CaZn2SSe2 (I-4m2) by DFT-HSE06 → E_form -1.17 eV atom⁻¹